DFT results

LDA gives the Ge2SiN4 (0 1 0) surface [P21/m] (thickness t = 4.6 Å) an ionization energy of 6.17 eV.
PBEsol gives the CdSnAs2 (11-20) surface [R-3m] (thickness t = 8.0 Å) a work function of 4.68 eV.
r2SCAN gives ordered BeCd0.5Zn0.5TeSe [Cm] a formation energy of -0.63 eV/atom.
rev-vdW-DF2 gives NbW2MoSe8 [Pmm2] a density of states within about 0.4 eV of the Fermi level of 0.314 states/eV per atom.
PBE0@PBE predicts that the tetragonal ZrO2 (1 0 0) surface (thickness t = 9.0 Å) has an ionization energy of 6.66 eV.
LDA gives NbWMoS6 [Cm] (remark: doubtful: it includes the strain energy of another functional's geometry) a formation energy of -1.10 eV/atom.
PBE gives ordered K0.5Na0.5Pd2O3 [R3m] a formation energy of -0.74 eV/atom.
HSE06 predicts that a neutral Te-on-Bi antisite defect (next to 1 Se and 5 Te) in a sheet of ordered BiSbSe0.5Te2.5 (20 atoms/cell) has a work function of 4.77 eV.
PBE predicts that the PtNi2 (0 1 0) surface [P21/m] (thickness t = 6.7 Å) has a work function of 4.74 eV.
SevenNet-0 (machine-learned potential) gives GaSb a volume of 30.0 Å³/atom.
revPBE gives a neutral Sb-on-Ga antisite defect in GaBSb2 [R3m] (28 atoms/cell) (remark: doubtful: the average over energy may be far from the value at the Fermi level itself, and can even change the other way) a density of states within about 0.4 eV of the Fermi level of 0.119 states/eV per atom.
PBE+D3(BJ) predicts that WSSe [Cm] has a hole mass (harmonic mean over directions) of 0.746 m_e.
LDA gives the HfSnSe4 (0 0 1) surface [I41/a] (thickness t = 13.7 Å) a density of states within about 0.2 eV of the Fermi level of 0.256 states/eV per atom.
PBE predicts that the AgTiGe (10-10) surface [P-62m] (thickness t = 5.8 Å) has a density of states within about 0.2 eV of the Fermi level of 0.942 states/eV per atom, a spin polarisation near the Fermi level of 4.77 % and a largest spin moment on one atom of 0.269 μB.
HSE06 predicts that wurtzite AlAs has a calculated smallest direct gap of 2.429 eV. As measured, AlAs (F-43m) has a smallest direct gap of 3.02 eV (300 K).
WC predicts that ordered Ta0.5Nb0.5C [R-3m] has a density of states within about 0.2 eV of the Fermi level of 0.343 states/eV per atom and a mean Fermi velocity of 7.345 10⁵ m/s.
r2SCAN+rVV10 gives the (001) surface of RbSO2F [P21/m] (6.8 Å film) an ionization energy of 6.60 eV.
PET-OMat-S (machine-learned potential) predicts that a neutral Al-site vacancy in Zr4Al2CN [P-3m1] (relative to the pure elements, supercell of 32 atoms) has a formation energy of 2.43 eV.
HSEsol predicts that the InN (11-20) surface (thickness t = 7.1 Å) has a calculated smallest direct gap of 1.341 eV. As measured, bulk InN (wurtzite, P63mc) has a band gap of 0.7 eV (298 K, approximate).
r2SCAN predicts that a neutral P-site vacancy (next to 3 Ga and 1 In) in CuPt-type In0.5Ga0.5P (relative to the pure elements, supercell of 28 atoms) has a formation energy of 3.56 eV.
PBEsol gives As substituting for Sn in L12 LaSn3 [Pm-3m] (1 in 24) a substitution energy of 0.01 eV.
PET-MAD-S 1.6 (machine-learned potential) predicts that the CoNi2Al3 (10-10) surface [P-3m1] (thickness t = 14.0 Å) has a surface energy of 2.22 J/m2.
PBE gives the RuCoCuAl3 (0 1 0) surface [Amm2] (thickness t = 4.1 Å) a mean distance to the nearest neighbour of 2.508 Å, a distance between the film's outermost nuclei of 2.305 Å and a shortest distance between two atoms of 2.463 Å.
PBEsol predicts that HfSc3N4 [Pm-3m] has a bulk modulus of 236 GPa.
r2SCAN predicts that a neutral Be-site vacancy in ordered BeSe0.75S0.25 [P-43m] (64 atoms/cell) has a mean outward shift of the defect site's first shell of neighbours of 0.041 Å and a largest shift of a host atom of 0.110 Å.
r2SCAN predicts that Cd2V2O7 [C2/m] has a shear modulus (Hill average) of 30.25 GPa, a Young's modulus (Hill average) of 82.06 GPa, a Poisson's ratio (Hill average) of 0.356, a longitudinal speed of sound in a polycrystal of 5.395 km/s, a transverse speed of sound in a polycrystal of 2.548 km/s and an elastic Debye temperature of 352.4 K.
GLLB-SC predicts that Se substituting for S (site 1 of 3) in ordered W0.5Mo0.5S1.5Te0.5 [P3m1] (on 1 of 12 sublattice sites) has a calculated widest gap near the Fermi level of 0.804 eV and a calculated gap between filled and empty levels of 0.804 eV.
PBEsol gives the ordered Hf0.5Zr0.5O2 (1 1 0) surface [I41/a] (thickness t = 5.4 Å) a surface energy of 1.77 J/m2.
HSE06@PBE predicts that a neutral O-site vacancy (2-fold site) in Rb3As5O9 [P31m] (34 atoms/cell) has a calculated gap between filled and empty levels of 2.038 eV.
r2SCAN gives CsSbO3 [Pm-3m] a shear modulus (Hill average) of 103.8 GPa, a Young's modulus (Hill average) of 247.0 GPa, an elastic constant C11 of 257.6 GPa, an elastic constant C12 of 70.42 GPa, an elastic constant C44 of 111.1 GPa and a Poisson's ratio (Hill average) of 0.190.
LDA gives the AuPdZn2 (1 1 0) surface [Fm-3m] (thickness t = 4.4 Å) (remark: doubtful: it includes the strain energy of another functional's geometry) a surface energy of 1.70 J/m2.
PET-OMat-S (machine-learned potential) gives the WMo2C3 (0 1 0) surface [Cm] (thickness t = 4.3 Å) a surface energy of 3.53 J/m2.